DFT results

According to DFT-r2SCAN, Ir on Si's site in alpha-quartz SiO2 (P3221) (net spin 2 μB at charge -3 and 1 μB at charge -4) (remark: the spin is unsure; an unsure charge correction) has a ΔQ (-3/-4) of 2.34 amu^½ Å and a max. atomic displacement, -3/-4 of 0.17 Å.

According to DFT-HSE06, molybdenum in an interstitial position in m-HfO2 (net magnetization 2 μB (q = +2), 1 μB (q = +1), metastable geometry for q = +1) has a ΔQ (+2/+1) of 2.27 amu^½ Å and a max. atomic displacement, +2/+1 of 0.10 Å.

According to DD-r²SCAN, substitutional rhodium on the silicon site in β-Si3N4 (net magnetization 1 μB (q = -2), 0 μB (q = -3), metastable geometry for q = -2) (remark: one charge is never the lowest (negative U); the spin is unsure) has a ΔQ (-2/-3) of 8.43 amu^½ Å and a max. atomic displacement, -2/-3 of 1.13 Å.

According to DFT-r2SCAN, copper at a substitutional site in alpha-Ge (net magnetization 1 μB (q = 0), 2 μB (q = -1)) (remark: the spin is unsure; depends on the cell's size) has a ΔQ (0/-1) of 1.21 amu^½ Å and a max. atomic displacement, 0/-1 of 0.04 Å.

At the DFT-HSE06 level, oxygen interstitial near the heterointerface of an amorphous SiO2 film on amorphous InGaZnO4 (within amorphous InGaZnO4, 1.1 Å off interface 2, attached to 3 In in charge state q = +2, to 1 Ga and 2 Zn in charge state q = -2) (remark: one site in one model; the glass itself may hold the carrier; the defect moves or rebonds away from this site; not converged with the cell's size; this method missed its lab check; includes rebonding) shows a ΔQ (0/-2) of 24.4 amu^½ Å.

At the DD-r²SCAN level, Ru on Al's site in α-Al2O3 (R-3c) (net spin 1 μB at charge -4 and 0 μB at charge -5) (remark: one charge is never the lowest (negative U); an unsure charge correction) shows a ΔQ (-4/-5) of 1.93 amu^½ Å and a max. atomic displacement, -4/-5 of 0.21 Å.

According to DFT-HSE06, substitutional molybdenum on the silicon site in 4H-SiC (at the k site of Si, total magnetic moment 0 μ_B for q = +2 and 1 μ_B for q = +1) has a ΔQ (+2/+1) of 0.60 amu^½ Å and a max. atomic displacement, +2/+1 of 0.05 Å.

At the DFT-HSE06 level, interstitial W in wurtzite GaN (P63mc) (net spin 0 μB at charge +6 and 1 μB at charge +5, in a metastable form at charge +5) (remark: the same atoms are lower as another defect; an unsure charge correction) shows a ΔQ (+6/+5) of 2.58 amu^½ Å and a max. atomic displacement, +6/+5 of 0.14 Å.

At the HISS level, hydrogen in an interstitial position in Si-I (net magnetization 0 μB (q = +1), 1 μB (q = 0)) (remark: one charge is never the lowest (negative U)) shows a ΔQ (+1/0) of 0.61 amu^½ Å and a max. atomic displacement, +1/0 of 0.05 Å.

According to DD-r²SCAN, substitutional germanium on the nitrogen site in wurtzite AlN (P6_3mc) (net magnetization 1 μB (q = 0), 0 μB (q = -1)) has a ΔQ (0/-1) of 1.57 amu^½ Å and a max. atomic displacement, 0/-1 of 0.13 Å.

At the DFT-r2SCAN level, substitutional rhenium on the zirconium site in baddeleyite (ZrO2) (net magnetization 2 μB (q = -1), 1 μB (q = -2), metastable geometry for q = -1) (remark: one charge is never the lowest (negative U); the spin is unsure) shows a ΔQ (-1/-2) of 3.36 amu^½ Å and a max. atomic displacement, -1/-2 of 0.35 Å.

At the DFT-HSE06 level, interstitial H near the interface of amorphous Al2O3 on amorphous In3GaZn2O8 (6.8 Å into the amorphous In3GaZn2O8 from interface 2, bonded to 1 O at charge +1, bonded to 1 In + 1 Zn at charge -1) (remark: one site in one model; one charge is only metastable; this method missed its lab check; includes rebonding) shows a ΔQ (+1/-1) of 9.2 amu^½ Å.

At the DFT-r2SCAN level, interstitial O in InGaZnO4 (P2/m) (with its cations ordered, net spin 1 μB at charge +1 and 0 μB at charge 0) (remark: one charge would lose its carrier to a band) shows a ΔQ (+1/0) of 2.64 amu^½ Å and a max. atomic displacement, +1/0 of 0.12 Å.

According to DFT-HSE06, interstitial H near the interface of HfO2/SiO2 on Si0.75Ge0.25(001) strained to Si (1.6 Å into the amorphous SiO2 from interface 1, the upper (001) face of Si0.75Ge0.25 against SiO2, bonded to 1 O at charge +1, bonded to 1 Si at charge -1) (remark: one site in one model; one charge is only metastable; a lower state of another sort isn't counted; its depth differs with its charge; this method missed its lab check; includes rebonding) has a ΔQ (+1/-1) of 18.2 amu^½ Å.

According to DD-r²SCAN, carbon in an interstitial position in beta-Ga2O3 (C2/m) (net magnetization 1 μB (q = +3), 0 μB (q = +2), metastable geometry for q = +3) (remark: one charge is never the lowest (negative U)) has a ΔQ (+3/+2) of 5.89 amu^½ Å and a max. atomic displacement, +3/+2 of 0.78 Å.

At the DFT-HSE06 level, oxygen vacancy (V_O) close to the interface between amorphous Al2O3 and amorphous SiO2 (d = 4.5 Å from interface 2 into a-SiO2, local coordination 2 × Si) (remark: one site in one model; not converged with the cell's size; this method missed its lab check; includes rebonding) shows a ΔQ (+2/0) of 12.9 amu^½ Å.